Simulation summary

Crystal, Symmetry, System, Functional, Remark, Result
adsorbed CH3CC on Ru(0001) with preadsorbed O at 9.8 atoms/nm², -, slab area 1.02 × 10⁻¹⁴ cm² per cell, rev-vdW-DF2, -, Bader charge on the adsorbate (net) -0.40 e; change in work function due to adsorption -0.68 eV; ω_max of the adsorbate (harmonic) 3040 1/cm
CrO + OH dissociation channel of the isolated CrO(OH) molecule, -, -, CCSD(T)//ωB97X-D3(BJ), not checked against measurements; some of this molecule's thresholds have a large triples correction, dissociation energy at 0 K 4.83 eV
"amorphous mixed oxide of indium, gallium and zinc in the atomic proportions 4:1:1", -, "In atom (bonded to 5 O; to 6 O without the defect; 2.55 Å from the defect) at an O vacancy holding one H (charge -1; as H on metal; the missing O was bonded to 3 In and 1 Zn; nearest metals Ga at 1.7 Å, In at 1.7 Å, In at 2.5 Å, In at 2.9 Å and Zn at 3.2 Å)", HSE06 on r²SCAN geometries, "such values missed their lab check, which had only other elements; a learned potential made the glass; metals trap two of the electrons, and in HSE06 such forms are almost never as stable as charge +1", ¹¹⁵In quadrupole coupling C_Q (eQV_zz/h) 419 MHz
an isolated pair of neutral He and Ru atoms, -, "lowest electronic state found, head-on collision, by centre-of-mass energy", scalar-relativistic CCSD(T), not checked against measurements, distance of closest approach at 1000 eV 0.2678 Å
HfZrO4, Pc, "vacancy on the oxygen sublattice next to a carbon substitutional on oxygen (V_O–C_O), polar orthorhombic phase, Hf and Zr in alternate (001) planes, charge -1, spin 1/2, on the O site with 1 Hf and 2 Zr at a mean 2.11 Å and the O site with 2 Hf and 2 Zr at a mean 2.19 Å, about C1 symmetry, nucleus: Zr with 6 O at 2.11 to 2.23 Å, with the most spin", HSE06, this charge is never the stable one; the isotropic part is numerically unsure by about 3 MHz; the isotropic part lacks core polarization, isotropic component of the ⁹¹Zr hyperfine tensor -166 MHz
Hf-alloyed BaTiO3 perovskite with 3 Hf on the Ti sublattice per 8 formula units, -, "one quasirandom arrangement, vanishing stress tensor, sp. gr. Cm", r²SCAN+rVV10, not checked against measurements, O-projected weight of the valence band edge 0.99; Ti contribution to the conduction band minimum 0.82; Hf contribution to the conduction band minimum 0.09; O contribution to the conduction band minimum 0.08
clean copper (111) surface, -, "reaction BuCN → C5H8N* + H* (by C-H scission; BuCN = pentanenitrile), 0.88 nm² of surface per supercell", r²SCAN+rVV10, not checked against measurements, "reaction energy before product desorption, relative to the separated reactants -0.31 eV"
a-Ta2O5 (4.7 OH/nm²), -, "reaction Ru(chd)(CO)3 → Ru(chd)(CO)2* + CO (Ru(chd)(CO)3 = tricarbonyl(1,3-cyclohexadiene)ruthenium), 1.27 nm² of surface per supercell", optB88-vdW//r²SCAN+rVV10, r2SCAN+rVV10 missed its lab check on barriers; a lower path may exist; one patch of a glass that a learned potential made; the slab has a lower form, "energy barrier with respect to the adsorbed state 1.55 eV; transition-state level, with the zero of energy at the separated reactants 0.30 eV"
RuSi, Pm-3m, "randomly located ruthenium vacancy defects (V_Ru), defect-to-lattice-site ratio 6.1:100, corresponding to 12% of the ruthenium positions", PBEsol, -, "RMS atomic displacement from lattice sites 0.09 Å; largest principal strain against the perfect crystal at equal volume (in any cell, uncertain by up to 2 points) 0.3 %"
a-GaZnO (Ga:Zn = 5:1), -, "O atom (bonded to 2 Ga and 1 Zn; 3.07 Å from the defect) at an O vacancy holding one H (charge +1; as H on metal; the missing O was bonded to 3 Ga; nearest metals Ga at 2.0 Å, Ga at 2.4 Å, Ga at 2.5 Å, Ga at 3.1 Å and Zn at 3.5 Å)", r2SCAN, "not checked against measurements; a learned potential made the glass; without the cell's charged background, about 0.2 eV higher per unit of positive charge; with the core hole its sign may differ", "O 1s binding energy shift in the initial-state approximation, relative to the O mean in the pristine film 0.22 eV; ΔE_B(O 1s, initial state) with respect to the same site in the defect-free cell -0.08 eV"
the aqueous cleavage of the Si-Si bond of Si(OH)3-SiH3 (a cluster model of silicon) by water (helped by ethylenediamine), -, "3 further explicit waters, etchant at 1 mol/L, associative path", B3LYP-D4/C-PCM, this method missed its lab check, increase in Gibbs energy at 25 °C across the pair of points setting the barrier in ωB97M-V 66.5 kJ mol⁻¹
"methylated amorphous SiO2 (a model of SiOCH), with 2.8 Si-CH3 and 1.4 OH per nm²", -, "bis(acetylacetonato)dicarbonylruthenium adsorbed on a full inhibitor layer of bis(dimethylamino)dimethylsilane (bound by SiMe2(NMe2)2 + H* → SiC4H12N* + C2H7N; 0.7 per nm²), 1.45 nm² cell, gas at 10 Pa", transition-state theory on rev-vdW-DF2//r²SCAN+rVV10, not checked against measurements; one patch of a glass that a learned potential made; the slab may have a lower form; with estimated vibrations, "log10 θ_mol,eq (fractional, non-reactive) at 250 °C -8.8"
coincidence interface of Si-terminated CoSi2(111) with Ta-terminated WC-type TaN(0001), -, "near-coincidence 7:12 cell, rotated through 10.9°, TaN layer under -2.2% and -2.2% in-plane strain", r2SCAN, this method missed its lab check; an idealized interface, W_adh 3.88 J/m²
"bare CoSi2(111), ending in a Si-Co-Si trilayer", -, "Cl atom (bonded to Si and Co of the surface) of reacted BCl3 (split into BCl2 (on Co and Si) and Cl (on Co and Si)), coverage 0.91 per nm²", PBEsol ΔSCF on r²SCAN+rVV10 geometries, not checked against measurements; other products may be lower, "chemical shift of the chlorine 2p3/2 binding energy relative to chlorine bonded to boron in BCl3 vapour, corrected by adding the work function of the adsorbate-free surface -2.81 eV"
"Cl–H bond cleavage in adsorbed HCl, leaving Cl* and H*, on NiSi2(111) with Si termination", -, -, harmonic transition-state theory on RPBE//rev-vdW-DF2, -, "log10 k_fwd (s⁻¹) at 200 °C 8.1; log10 k_fwd (s⁻¹) at 300 °C 8.7; log10 k_fwd (s⁻¹) at 400 °C 9.1; log10 of the reverse rate constant in s⁻¹ at 300 °C, per site at unit coverages -0.6; common logarithm of the reaction probability per molecule striking the surface from the gas at 300 °C -5.4"
Al(CH3CH(CH2)CH3)2Br on the Al termination of Al3Ta(110), -, -, detailed balance with unit sticking on optB88-vdW//rev-vdW-DF2, "the same calculation in rev-vdW-DF2 missed its lab check on binding energies; some starts fell apart, so it may be short-lived", log10 k_des(200 °C) in s⁻¹ 0.9; log10 k_des(300 °C) in s⁻¹ 4.0; log10 k_des(400 °C) in s⁻¹ 6.2
an isolated pair of neutral Sr and Cd atoms, -, "lowest electronic state found, relative to the separate atoms", scalar-relativistic PBE0, not checked against measurements, interatomic potential at 0.3 Å 10799.3 eV; interatomic potential at 0.35 Å 7377.1 eV; interatomic potential at 0.4 Å 5188.3 eV; interatomic potential at 0.45 Å 3656.6 eV; interatomic potential at 0.5 Å 2658.7 eV; interatomic potential at 0.6 Å 1521.2 eV
W, Im-3m, under [110] uniaxial tensile stress, r2SCAN, past the first instability in r2SCAN, dilatation at 22.5% applied strain in tension 13.0 %; dilatation at 25% applied strain in tension 14.7 %; dilatation at 27.5% applied strain in tension 16.3 %; dilatation at 30% applied strain in tension 18.1 %; dilatation at 32.5% applied strain in tension 19.8 %; dilatation at 35% applied strain in tension 21.6 %
amorphous InGaZnO4, -, "In atom (bonded to 5 O at 2.00 to 2.25 Å), melt-quench model no. 7, without defects", r2SCAN, "such values missed their lab check, which had only other elements; a learned potential made the glass; the sign means little, as η is near 1", ¹¹⁵In quadrupole coupling C_Q (eQV_zz/h) -144 MHz; asymmetry parameter η of the electric field gradient tensor 0.90
"Ca-doped, O-deficient Pca2_1 Hf0.5Zr0.5O2 with Ca on 3.12% of cation sites and O vacancies on 1.56% (charge-compensating) plus 3.12% (uncompensated) of the O sites", -, "zero stress, one Zr16Hf15CaO61 special quasirandom structure (SQS)", HSE06, not checked against measurements, mean static k value at fixed strain 23.5; orientationally averaged ε_∞ 4.87; clamped static relative permittivity along a (long axis) 20.2; ε_b at fixed strain (static) 24.8; static dielectric constant parallel to the polarization axis c at constant strain 25.6
the gas-phase dissociative ionization e⁻ + YCp → Y⁺ + Cp + 2 e⁻, -, -, r²SCAN-D4//ωB97X-D3(BJ), not checked against measurements; a ground state's spin is unsure, reaction threshold energy from thermochemistry at 0 K 9.85 eV
reaction [HfF(H2O)7]³⁺ + F⁻ ⇌ [HfF2(H2O)6]²⁺ + H2O in aqueous solution, -, -, ωB97M-V/SMD//B3LYP-D4 with no outer waters, this method missed its lab check; the method's mean absolute error on like measurements is 8.1 log units, log10 of the complex formation constant at 25 °C 27.0; standard reaction Gibbs energy at 25 °C -154.4 kJ mol⁻¹
Cu_2 adsorbed on Si(100)-(2×1) with every dimer terminated as OH–Si–Si–H and all OH ends on the same side of the row, -, "lowest-lying isomer found, unreacted with the support", r²SCAN+rVV10, this method missed its lab check; an atom lies within the surface, "energy per atom above the bulk-metal reference 1.56 eV; average binding energy per atom of the supported cluster, free-atom reference (positive = bound) 2.58 eV"
gaseous GeFBr2, -, name: dibromofluorogermyl radical, r²SCAN-D4//ωB97X-D3(BJ), not checked against measurements, ionisation energy (vertical) 9.60 eV; IE_ad 8.65 eV; vertical first electron affinity 2.86 eV; adiabatic electron affinity E_ea 3.70 eV; anion VDE 4.18 eV
YIrSn, Pnma, "relaxed using the r2SCAN functional, b the shortest axis and c the longest", r²SCAN+SOC, -, G/A (ballistic) across (111) 0.417 ×10¹⁵ S/m²
gaseous Mn(CO)4, -, name: tetracarbonylmanganese, ωB97M-V//ωB97X-D3(BJ), not checked against measurements; the double hybrid and the other functionals disagree, anion VDE 2.30 eV
gas-phase reaction Sr(C5Me5)2 + HF → Sr(C5Me5)F + C5Me5H, -, -, ωB97M(2)//PBE0-D3(BJ), not checked against measurements, ΔrH(298 K) -21.6 kJ mol⁻¹
single Mo atom adsorbed at the B step edge (triangular microfacet) of Ir(111), -, -, PBEsol, -, "total-energy difference, adatom at the base of the step minus adatom on the terrace -1.002 eV"
beta-Si3N4, P63/m, "chromium substitutional on silicon (Cr_Si), charge 0, spin 1, about Cs symmetry, nucleus: N with 2 Si at 1.71 to 1.72 Å and 1 Cr at 1.84 Å, 1.84 Å from the atom with the most spin, mean of 2 alike", DD-PBE0 on HSE06 geometries, -, isotropic part of the nitrogen-14 hyperfine tensor -4.38 MHz; ¹⁴N dipolar HFCC A_dip (A∥ = A_iso + 2A_dip) 1.02 MHz; quadrupolar coupling constant C_Q for nitrogen-14 -1.71 MHz; Voronoi atomic spin population ρ 0.021 electrons
Rh(111) with 4.0 F per nm² on its terrace, -, "etch step *RhF + *F → RhF2(g) (the Rh is an adatom, and takes F from the terrace), 0.99 nm² cell", RPBE//r²SCAN+rVV10, not checked against measurements; its electronic state is in doubt; r2SCAN+rVV10's magnetism here may be an artefact; the open-shell product is less sure, overall reaction energy to the desorbed products 1.76 eV; reaction energy of the product desorption step 1.94 eV; E_des (from the most stable adsorbed form found) 2.06 eV
Zr-alloyed CaTiO3 perovskite with 3 Zr on the Ti sublattice per 8 formula units, -, "single quasi-random supercell, zero stress", LDA, not checked against measurements, "energy of formation from the perovskites, 0.625 CaTiO3 + 0.375 CaZrO3 78.1 meV per formula unit"
a-InZnO (In:Zn = 1:1), -, "Zn atom (bonded to 4 O and 1 H; to 4 O without the defect; 1.81 Å from the defect) at interstitial H (charge -1; as H on metal; nearest metals Zn at 1.7 Å, Zn at 1.8 Å, In at 2.8 Å, Zn at 2.9 Å and Zn at 3.1 Å)", LAK on r²SCAN geometries, such values missed their lab check; a learned potential made the glass; usually not the lowest form at this charge, ⁶⁷Zn quadrupolar coupling constant C_Q 22.6 MHz